## NbTiO₄ (space group I-4m2, no. 119), +4.5% [100]/[001] shear strain
LDA results
remark: doubtful
elastic strain energy: 2.315 meV per atom
shear component of the stress tensor: 1.397 GPa